- gaseous InCl2(NCO): PBE0-D3(BJ) In-Cl distance (centre to ligand) 2.287 Å, In-N distance (centre to ligand) 2.006 Å, intrinsic atomic orbital charge on the central In 1.14 e, Bader charge on the central In 1.70 e
- gaseous InCl(PH3)⁺, doublet, cation of: chloro(phosphine)indium: ωB97X-D3(BJ) In-Cl distance 2.290 Å, In-P distance 2.673 Å, Cl-In-P angle 102 degrees
- gaseous InCl2⁺, singlet, cation of: indium dichloride: ωB97X-D3(BJ) In-Cl distance (center to ligand) 2.195 Å, Cl-In-Cl angle 180 degrees
- gaseous InCl(NMe2)2⁺, doublet, cation of: chlorobis(dimethylamido)indium: ωB97X-D3(BJ) In-Cl distance 2.260 Å, shortest In-N distance (center to ligand) 1.951 Å, longest In-N distance (center to ligand) 2.196 Å, smallest Cl-In-N angle 102 degrees, largest Cl-In-N angle 144 degrees, N-In-N angle 114 degrees